## solid Ti(C5H4tBu)2Cl2, crystalline molecular solid of P21 symmetry, 2 formula units per primitive unit cell
rev-vdW-DF2 results
average titanium–chlorine bond length: 2.368 Å
average titanium–carbon bond length: 2.410 Å
shortest Cl···H contact between neighbouring molecules: 2.52 Å
shortest C···H contact between neighbouring molecules: 2.63 Å
minimum intermolecular H–H distance: 2.18 Å

## OH-terminated amorphous Al2O3 (7.2 OH nm⁻²), HfI4 adsorbed, surface cell area 1.11 nm²
ωB97M-V//r²SCAN+rVV10 results
remark: not checked against measurements; includes a surface proton's move; one patch of a glass that a learned potential made; the slab has a lower form
energy of molecular adsorption, with negative values meaning bound: -2.78 eV

## the gas-phase dissociative electron attachment e⁻ + SiH3(CF3) → SiH2(CF3)⁻ + H
ωB97M-V//ωB97X-D3(BJ) results
remark: not checked against measurements
0 K thermochemical limit for the reaction: 1.68 eV

## clean W(110) surface, reaction Ta(NtBu)(NMe2)3 → C10H26N4Ta* + H* (by C-H scission; Ta(NtBu)(NMe2)3 = (tert-butylimido)tris(dimethylamido)tantalum), in-plane cell area 1.13 nm², pressure of the gas 10 Pa
transition-state theory on optB88-vdW//r²SCAN+rVV10 results
remark: r2SCAN+rVV10 missed its lab check on sticking probabilities; with estimated vibrations
log10 of the net rate per site in s⁻¹ at 150 °C, ignoring competing reactions: 4.1
log10 of the net rate per site in s⁻¹ at 250 °C, ignoring competing reactions: 4.1
log10 of the net rate per site in s⁻¹ at 350 °C, ignoring competing reactions: 4.0
log10 of the net rate per site in s⁻¹ at 450 °C, ignoring competing reactions: 4.0

## monoclinic ZrO2 (space group P21/c), Y on Zr's site next to interstitial H, charge 0, C1 symmetry, atom: the defect's H, with 1 O, 1 Zr and 1 Y as neighbours
DFT (r2SCAN) results
Einstein frequency along the stiffest axis (all other atoms fixed): 3447 1/cm
Einstein-oscillator wavenumber ν̃_E for one atom vibrating along its second-stiffest axis in an otherwise rigid lattice: 844 1/cm
single-atom vibrational frequency in the softest direction with all other atoms frozen: 715 1/cm

## α-cristobalite SiO2(101) with 4.9 single silanols per nm², after adsorbing 2.5 HCl per nm², 1.63 nm² cell
HSE06//r²SCAN+rVV10 results
change in vacuum level on surface modification, aligned to the potential in the slab interior: 0.77 eV

## TiN(111), with a full layer of O in the places of the next N, after adsorbing 19.4 Cl per nm², reaction HCl(g) → Cl(surface) + 1/2 H2(g), 0.93 nm² supercell
RPBE//r²SCAN+rVV10 results
remark: not checked against measurements; a rebuilt layer, which a real surface needn't reach
avg. reaction energy, zero to current coverage: 0.02 eV

## F-for-O substitution in amorphous In-Zn oxide with 1 In to every 5 Zn, O site originally coordinated by two Zn at 1.98 and 2.01 Å and two In at 2.16 and 2.23 Å
DFT (r2SCAN) results
remark: a learned potential made the glass; not checked against measurements; one site in one model
O vacancy filling energy relative to ½F2 (q = 0 empty, q = +1 filled, E_F at the CBM, negative if exothermic): -5.11 eV
O vacancy filling energy relative to ½F2 (q = +2 empty, q = +1 filled, E_F at the CBM, negative if exothermic): -4.70 eV

## H_i in a-In-Ga-Zn-O (In:Ga:Zn = 1:2:1)
HSE06 (relaxed in HSE06) results
remark: a learned potential made the glass; not checked against measurements; some of its traps are shallow in r2SCAN, and may ionise in a larger cell
s.d. over sites of ΔE(hydride → OH next to two trapped electrons) for q = -1: 0.33 eV

## [Mg(C3H2O4)(H2O)4] dissolved in water, octahedral, singlet, ligand bound by 2 carboxyl O; ligand, in any protonation state: malonate
ωB97M-V/SMD//B3LYP-D4 with no outer waters results
Mg–O(carboxyl) Wiberg bond index: 0.11
WBI(Mg–OH₂): 0.09

## an isolated pair of neutral Tl and Bi atoms, lowest electronic state found, relative to the separate atoms
scalar-relativistic ωB97M-V results
remark: not checked against measurements; lacks spin-orbit coupling, which matters here
interaction energy at a separation of 1.2 Å: 182.4 eV
interaction energy at a separation of 1.3 Å: 118.1 eV
interaction energy at a separation of 1.4 Å: 76.94 eV
interaction energy at a separation of 1.5 Å: 50.26 eV
interaction energy at a separation of 1.6 Å: 32.81 eV
interaction energy at a separation of 1.8 Å: 13.71 eV

## aqueous-phase ligand exchange between [SiF3(OH)(H2O)2] and HF yielding [SiF4(H2O)2] + H2O
r²SCAN-D4/SMD//B3LYP-D4 with 12 explicit outer waters results
remark: not checked against measurements, and ωB97M-V/SMD's mean absolute error on binding constants is 1.8 log units
log K_eq at 25 °C: 5.1

## amorphous-phase InGaZnO4, O atom (bonded to 2 In, 1 Ga and 1 Zn; 3.47 Å from the defect) at interstitial H (charge -1; as a hydroxyl; nearest metals Zn at 2.2 Å, Zn at 2.3 Å, Ga at 2.4 Å, In at 2.7 Å and In at 3.0 Å)
DFT (r2SCAN) results
remark: not checked against measurements; a learned potential made the glass; it may ionize in a larger cell; metals trap two of the electrons, and in HSE06 such forms are almost never as stable as charge +1; includes a lasting rearrangement of the glass; without the cell's charged background, about 0.2 eV higher per unit of positive charge; with the core hole its sign may differ
initial-state ΔBE(O 1s) vs. the O mean in the defect-free film: 0.08 eV
change in the atom's initial-state O 1s binding energy on introducing the defect: -0.13 eV

## O-substituted wurtzite Al0.75Sc0.25N (anion-site fraction 6.25%) with compensating cation vacancies (cation-site fraction 2.08%), (0001) epitaxial film, -1% biaxial strain, alloy modeled by one Al35Sc12N45O3 SQS
r²SCAN+rVV10 results
effective coordination of Al atoms: 4.0
mean bond length at Al sites: 1.887 Å
effective coordination of Sc atoms: 4.1
mean bond length at Sc sites: 2.064 Å
effective coordination of N atoms: 3.8
mean bond length at N sites: 1.919 Å

## dissociative electron ionisation of an isolated TiF2(OH) molecule into TiF2⁺, neutral OH and 2 outgoing electrons
CCSD(T)//ωB97X-D3(BJ) results
remark: not checked against measurements
0 K thermochemical limit for the reaction: 13.23 eV

## gaseous Rh(dmae), name: (2-dimethylaminoethoxo)rhodium
B2GP-PLYP-D3(BJ)//ωB97X-D3(BJ) results
remark: a ground state's spin is unsure
electronic energy difference (triplet minus singlet): 0.00 eV

## nitrided SiO2 on 4H-SiC(11-20), N atom (bonded to 3 Si at 1.76 to 1.78 Å; 1.8 Å from the defect's centre; 0.9 Å into the 4H-SiC from the interface) at a Si dangling bond (backed by two C and one N) (charge 0; spin moment 1 μB; 0.7 Å into the 4H-SiC from the interface) in a stack
PBEsol ΔSCF on HSE06 geometries results
remark: atoms' shifts narrowly missed their lab check; one small model of the interface
N 1s initial-state shift referenced to the same atom without the defect: 0.06 eV
ΔE_B^final(N 1s), screening term only, vs. the same atom without the defect: -0.08 eV

## gas-phase dissociative electron attachment e⁻ + ZrCl3(OtBu) → ZrCl3 + OtBu⁻
B2GP-PLYP-D3(BJ)//ωB97X-D3(BJ) results
remark: not checked against measurements
0 K thermochemical limit for the reaction: 3.51 eV

## palladium (space group Fm-3m, cubic), S interstitial defect, at 1 bar S2, assuming no compound formation
PBEsol on rescaled r²SCAN geometries results
remark: not checked against measurements; run without spin, though r2SCAN would give the crystal moments
log10 of the equilibrium concentration of dissolved S in atoms per host atom at 800 °C: -2.7

## reaction Al(N(CH3)2)(Cp)* → Al(N(CH3)2)* + (Cp)* on Al-terminated Al3Ti(110)
RPBE//rev-vdW-DF2 results
remark: the saddle has no imaginary mode on a rigid slab
barrier height from the adsorbed reactant to the transition state: 0.90 eV

## bare Si0.5Ge0.5(100), with buckled dimers (p(2×2)), etch step CCl4(g) → CCl2 (near the surface, with no covalent bond to it) + Cl (on 1 Ge) + Cl (on 1 Si) (CCl4 breaking its C-Cl bond), cell area 1.22 nm²
r²SCAN+rVV10 results
remark: its k-points omit Γ, so the gap may be too wide; one random arrangement of the alloy
vacuum-aligned HOMO level of the starting slab: -5.29 eV
lowest unoccupied orbital energy of the initial slab on the absolute vacuum scale: -4.72 eV

## gaseous Cr(acac)2, name: bis(acetylacetonato)chromium
ωB97X-D3(BJ) results
Hirshfeld charge on Cr: 0.51 e
Hirshfeld charge on each acetylacetonato ligand: -0.26 e
unpaired spin population on chromium from Hirshfeld analysis: 3.74
Hirshfeld spin population on each acetylacetonato ligand: 0.13

## HfZrO4 (space group Pc), Al on Hf's site next to a vacancy of O, polar orthorhombic phase, Hf and Zr in alternate (001) planes, charge +1, on the O site with 2 Hf at 2.04 to 2.13 Å and 1 Zr at 2.17 Å
DFT (r2SCAN) results
Bader charge on a single O atom at 3.1 Å from the defect centre: -1.42 e
q_Bader(O) averaged over 2 atoms 3.2 Å from the defect center: -1.32 e
Bader charge on a single Zr atom at 3.2 Å from the defect centre: 2.63 e
Bader charge on a single Hf atom at 3.3 Å from the defect centre: 2.61 e
q_Bader(O) averaged over 2 atoms 3.4 Å from the defect center: -1.35 e
Bader charge on a single Zr atom at 3.4 Å from the defect centre: 2.68 e

## Rh(111) with adsorbed CF3CHO
r²SCAN+rVV10//rev-vdW-DF2 results
remark: the same calculation in rev-vdW-DF2 missed its lab check; the slab's lower magnetic state isn't used
adsorption energy (negative values indicate binding): -1.63 eV
ΔE_f [H2O(g)/CH4(g)/HF(g)/H2(g) reference]: 3.55 eV